DFT results

antifluorite K₂PtBr₆, (111) facet, film 6.1 angstroms in thickness; SevenNet-0+D3(BJ) (machine-learned potential); E_surf: 0.2 J m⁻²